Simulation summary

* interstitial H near the interface of SiO2 on relaxed Si0.25Ge0.75(001), d = 1.0 Å into a-SiO<sub>2</sub> (interface 2), coordination 1 Ge + 1 Si for charge +1 and 1 Si for charge -1: TASK (remark: one site in one model; a metastable level in HSE06; the same calculation in HSE06 missed its lab check) ε(+1/0) − E<sub>VBM</sub>, Si<sub>0.25</sub>Ge<sub>0.75</sub> 0.36 eV